[r²SCAN on r²SCAN+rVV10 geometries] clean Pd(111) surface, Mo atom (bonded to 6 C, and to Pd of the surface) of intact adsorbed Mo(CO)6, coverage 0.95 per nm² (remark: at best metastable, as a reacted form is lower): Q_Bader of Mo (ground state) = 1.36 e, Q_Bader of Mo (final state, incl. core-hole charge) = 1.01 e, ΔN_Bader of the adsorbate (core-hole state minus ground state, overestimates charge transfer) = 0.94